Calculated properties

## Pca2_1 ZrO$_2$ (111) slab in vacuum (6 cation layers), polar axis c, with 1 × (OH⁻ added on the positive face and H⁺ added on the negative face), doped with 1 La for Zr and 1 interstitial H per 46 Å² cell, dopants in the middle layers
LDA on r2SCAN+rVV10 geometries results
remark: not checked against measurements
ΔE$_{sol}$ (host + hexagonal La$_2$O$_3$ + H$_2$O → doped host + monoclinic ZrO$_2$): 0.001 eV per La